| Compound | Symmetry | Case | Method | Remark | Substitution energy E_sub [eV] |
|---|---|---|---|---|---|
| zincblende HgS | - | Pd_Hg center, 1 in 16 | PBEsol | doubtful: it includes the strain energy of another functional's geometry | 1.1 |
| IrGe4 | P3121 | Y substituting for Ir, 1 in 6 | PET-OMat-S (machine-learned potential) | - | 1.4 |
| Co3Al3Si (cobalt aluminum silicide) | R-3m | Ga_Si center, 1 in 4 | LDA | doubtful: it includes the strain energy of another functional's geometry | 0.4 |
| intermetallic TiPd4Al3 | R-3m | Ge_Al center (site 1 of 2), 1 in 12 | HSE06 | - | 1.5 |
| Ga4Al4Te3Se5 | P3m1 | Sb_Te center (site 1 of 3), 1 in 9 | rVV10 | - | 1.2 |
| intermetallic Pt3Cu8 | C2/m | Co_Pt center (next to 11 Cu and 1 Pt), 1 in 9 | r2SCAN | - | 0.9 |
| Sb4SeTe5 | R3m | Ge_Sb center (site 2 of 4), 1 in 16 | r2SCAN | doubtful: it includes the strain energy of another functional's geometry | 0.4 |
| Y2Si2O7 | P21/m | La substituting for Y, 1 in 8 | HSE06 | - | 0.4 |
| Hf2Zr3Se7Te3 | P1 | P_Se center (site 4 of 7), 1 in 14 | GAM | doubtful: it includes the strain energy of another functional's geometry | 1.4 |
| CuInS2 (copper indium sulfide) | R3m | P_S center (next to 1 Cu and 3 In), 1 in 14 | r2SCAN+SOC | - | 0.4 |
| Y2Ru2BSi2 | C2/m | Cl_B center, 1 in 4 | optB88-vdW | doubtful: it includes the strain energy of another functional's geometry | 0.8 |
| NaAgO (sodium silver oxide) | Cmme | Co_Ag center, 1 in 8 | HSE06 | doubtful: it includes the strain energy of another functional's geometry | -1.2 |
| SnGe11 (tin germanide) | R3 | Sb_Sn center, 1 in 4 | PBEsol+D3 | doubtful: it includes the strain energy of another functional's geometry | 0.4 |
| La3NiAl5 | P31m | Si substituting for Al (9-fold site), 1 in 15 | r2SCAN+rVV10+SOC | doubtful: it includes the strain energy of another functional's geometry | -0.8 |
| Mg2GaAl3O8 (magnesium gallium aluminum oxide) | R3m | F_O center (next to 3 Al and 1 Mg), 1 in 32 | SevenNet-l3i5 (machine-learned potential) | - | 0.5 |
| chalcopyrite ZnSnAs2 | - | Zr_Sn center, 1 in 8 | PBEsol | - | -0.3 |
| InGa2B2P5 | R3m | Ge_P center (site 5 of 5), 1 in 15 | PET-OMAD-S (machine-learned potential) | - | 1.1 |
| Ga3Al5N4P4 | Pm | Hg substituting for Ga (next to 3 N and 1 P), 1 in 6 | PBEsol | - | 1.6 |
| YMnCrSi2 | I-4m2 | Cu substituting for Mn, 1 in 5 | PBEsol | - | 0.1 |
| intermetallic Ba5InAl5 | P-6m2 | Ga_Al center (4-fold site), 1 in 15 | PBEsol | - | -0.3 |
| intermetallic Y3Ir2Ga9 | C2/m | Si_Ga center (8-fold site), 1 in 18 | PBEsol | - | 0.1 |
| K2Li2ZrTe4 (potassium lithium zirconium telluride) | C2 | Sb_Zr center, 1 in 4 | HSE06 | - | 3.6 |
| Sn7Ge4Si3 | Cm | Al_Ge center (next to 3 Ge and 1 Sn), 1 in 12 | SevenNet-l3i5 (machine-learned potential) | - | 0.1 |
| Ni3Sn-type Ti3In | - | Si_In center, 1 in 6 | OFR2 | - | -1.0 |
| SnPSe3 | P21/c | Bi substituting for Se (site 2 of 3), 1 in 24 | r2SCAN | - | 1.3 |
| Ni5SnGe (nickel tin germanide) | P4/mmm | Sb_Ge center, 1 in 4 | PET-MAD-S 1.6 (machine-learned potential) | - | 0.7 |
| Zn6SeTe5 | Pmm2 | Li substituting for Zn (site 1 of 4), 1 in 12 | MACE-MPA-0 (machine-learned potential) | - | -0.5 |
| Ba2Nb5O9 (barium niobium oxide) | P4/mmm | N_O center (site 4 of 4), 1 in 18 | SevenNet-l3i5 (machine-learned potential) | - | 2.6 |
| MgSiO3 ilmenite | - | Au_Si center, 1 in 8 | r2SCAN+D3(BJ)-ATM | doubtful: it includes the strain energy of another functional's geometry | 10.7 |
| WTiC2 (tungsten titanium carbide) | Pmm2 | Ta_Ti center, 1 in 8 | HSE06 | - | -0.4 |
| Pb2SeTe | Pmm2 | S substituting for Se, 1 in 8 | MACE-MPA-0 (machine-learned potential) | - | 0.2 |
| CsCl-type CaHg | - | Ag_Hg center, 1 in 16 | r2SCAN | - | 0.7 |